formula & space group & case & theory & remark & result \\
\hline
CoSi2 & - & B step (close-packed, with a triangular microfacet) on the (111) surface, fluorite structure, unreconstructed, terrace ending in a whole Si-Co-Si layer, one layer high, from the vicinal (331) surface with terraces 7.6 Å wide, lowest-energy edge termination in PBEsol at midway chemical potentials, whose least coordinated atom is Co with 6 neighbours, stoichiometric & DFT (PBEsol) & the same calculation in r2SCAN+rVV10 missed its lab check & step formation energy E$_{step}$ per unit cell along the step 634 meV; step energy per unit length 168.7 meV/Å \\
amorphous 4:1:1 indium-gallium-zinc oxide & - & O atom (bonded to 3 In and 1 Zn; 3.28 Å from the defect) at an O vacancy holding one H (charge +1; as H on metal; the missing O was bonded to 2 In, 1 Ga and 1 Zn; nearest metals In at 2.1 Å, Ga at 2.1 Å, In at 2.2 Å, Zn at 2.4 Å and Zn at 3.4 Å) & LAK on r2SCAN geometries & such values missed their lab check; a learned potential made the glass & electric quadrupole coupling constant C_Q of the O-17 nucleus 1.92 MHz \\
reaction of H$_3$PO$_4$ with Y(OH)F(H$_2$O)–OY(OH)$_2$(H$_2$O) (model compound for Y$_2$O$_3$) that cleaves the Y–O linkage in aqueous solution & - & pathway with the entering group first bound to the metal, at 1 M etchant with 3 more explicit waters & ωB97M-V/SMD//B3LYP-D4 & this method missed its lab check; includes the metal's uptake of water; the metal may hold too few waters; forms with a further bridge, which can be much lower, were left out & electronic energy of the pre-reaction complex with respect to the separated reactants -219.9 kJ/mol; electronic energy of the first transition state (Y-O bond formation) relative to the separated reactants -214.3 kJ/mol; ΔE$_{elec}$ of Int1 (incoming non-aqua ligand coordinated to the metal, bond not yet cleaved) relative to infinitely separated reactants -255.3 kJ/mol; electronic energy of the second transition state (formation of the Y–O bond) with respect to the isolated reactants -249.8 kJ/mol; electronic energy ΔE of intermediate 2 measured from the isolated reactants, with the bond retained and a new non-aqua ligand on the metal -275.9 kJ/mol; electronic energy of the third transition state (hydrogen transfer) with respect to the separated reactants -249.0 kJ/mol \\
an isolated pair of neutral Mn and Pb atoms & - & lowest electronic state found, spin-unrestricted & scalar-relativistic MP2 & unlike r2SCAN's & twice the total spin projection (2S_z) at 1 Å 5; twice the total spin projection (2S_z) at 1.3 Å 5; twice the total spin projection (2S_z) at 1.4 Å 5 \\
Ru$_2$Al$_3$ & I4/mmm, #139 & interstitial oxygen diffusion & RPBE on rescaled r2SCAN geometries & not checked against measurements & diffusion barrier in the (001) plane without zero-point correction 0.42 eV; ZPE-corrected (001) in-plane migration barrier (ZPE from r2SCAN) 0.38 eV \\
glassy InGaZnO$_4$ & - & 13 non-hydroxyl O atoms (those within 4 Å of the defect) at interstitial H (charge -1; as a hydroxyl; nearest metals Ga at 2.4 Å, Ga at 2.4 Å, Zn at 2.6 Å, Zn at 3.1 Å and Zn at 3.1 Å) & r2SCAN meta-GGA & not checked against measurements; a learned potential made the glass; metals trap two of the electrons, and in HSE06 such forms are almost never as stable as charge +1; includes a lasting rearrangement of the glass; without the cell's charged background, about 0.2 eV higher per unit of positive charge & site-averaged initial-state O 1s CLBE shift relative to the same sites without the defect -0.12 eV \\
N$_2$H$_4$ on O/Ru(0001) at an O precoverage of 5.9 atoms/nm² & - & 1.02 nm² surface supercell & r2SCAN+rVV10//rev-vdW-DF2 & the same calculation in rev-vdW-DF2 missed its lab check on clean surfaces & E$_{ads}$ (negative if bound) -1.90 eV; adsorption energy difference from the bare surface (positive if weaker) 0.02 eV \\
beta-Si3N4 & P63/m & As on Si's site, charge -2, spin 1/2, about C1 symmetry, nucleus: As with 2 N at 1.88 to 1.91 Å, part of the defect and with the most spin & r2SCAN on HSE06 geometries & this charge is never the stable one & Voronoi atomic spin population ρ 0.553 electrons \\
isolated neutral N–As diatomic system & - & lowest-energy electronic solution found & scalar-relativistic r2SCAN & - & HOMO energy at 0.4 Å -2.90 eV; HOMO energy at 0.45 Å -2.85 eV; HOMO energy at 0.5 Å -2.92 eV; HOMO energy at 0.6 Å -2.43 eV; HOMO energy at 0.7 Å -2.68 eV; HOMO energy at 0.8 Å -2.84 eV \\
amorphous 1:2:1 indium-gallium-zinc oxide & - & O atom (neighbours Ga at 1.91 Å (which has 3 O), Zn at 1.97 Å (4 O), Zn at 2.04 Å (4 O), In at 2.47 Å (6 O); 3.07 Å from the defect) at an O vacancy (charge +1; the missing O was bonded to 1 In and 2 Ga; nearest metals Ga at 1.6 Å, Ga at 2.8 Å, In at 2.8 Å, In at 2.9 Å and Zn at 3.2 Å) & r2SCAN meta-GGA & a learned potential made the glass; this form is never the stable one in HSE06 & s-projected atomic spin population (PAW sphere) 0.005 electrons; p-projected spin density integrated over the atomic PAW sphere 0.051 electrons \\
bare TiN(100) & - & reaction [C2H6N]* + Ru(EtCp)(dmpd) → dmpd* + [C2H6N]Ru(EtCp) (Ru(EtCp)(dmpd) = (2,4-dimethylpentadienyl)(ethylcyclopentadienyl)ruthenium) at a full inhibitor layer of bis(dimethylamino)dimethylsilane (bound by SiMe2(NMe2)2 → SiC4H12N* + C2H6N*; 1.1 per nm²), 1.78 nm² cell & rev-vdW-DF2//r2SCAN+rVV10 & not checked against measurements; a higher saddle may lie on the way; a structure isn't fully relaxed; from a constrained structure, not a true saddle; its electronic state is in doubt; the true top may be higher & transition-state energy relative to the adsorbed state 3.95 eV \\
gaseous MoCl2(OH) & - & name: dichloro(hydroxo)molybdenum & ωB97M-V//ωB97X-D3(BJ) & - & Mo(4d) character of the hole left by vertical ionisation 69 %; Cl(3p) character of the hole left by vertical ionisation 28 %; RMS radius of the orbital vacated by vertical ionization 1.6 Å \\
Si(111), with one H on each top Si atom & - & etch step (*Si)SiCl3 → *SiCl + SiCl2(g) (SiCl2 leaving; once the site has reacted with 2 HCl), 1.15 nm² cell & rev-vdW-DF2//r2SCAN+rVV10 & r2SCAN+rVV10 missed its lab check on desorption & reaction energy to the separated products 1.50 eV; E$_{des}$ of the gaseous product 0.34 eV \\
AlH(CH$_3$CH(CH$_3$)O) adsorbed at the Al-terminated (110) face of Al$_3$Ti & - & - & rev-vdW-DF2 & - & internal Al-H bond length of the adsorbate 1.60 Å \\
Nb (single atom) / free-standing pristine 1L 1T-PtSe$_2$ & - & as-landed position, N$_{sheet}$ = 48 with PBC & r2SCAN+rVV10 & - & highest occupied level relative to vacuum on the atom side -4.98 eV; absolute LUMO level on the vacuum scale, atom side -4.72 eV \\
ScAl7N8 & Cm & Ta on Al's site, an ordered alloy, on the 2a site with 4 N neighbours at a mean 1.91 Å & r2SCAN meta-GGA & this charge state isn't settled & r$_{min}$(Ta–N), charge state q = 0 2.01 Å; Ta off-site displacement, q = 0 0.27 Å; r$_{min}$(Ta–N), charge state q = -1 1.95 Å; Ta off-site displacement, q = -1 0.25 Å \\